{"formula": "In4Ca2S5O3", "sg": "Cm, #8", "xc": "HSE06", "directionally averaged hole effective mass (harmonic mean) [m_0]": 0.709}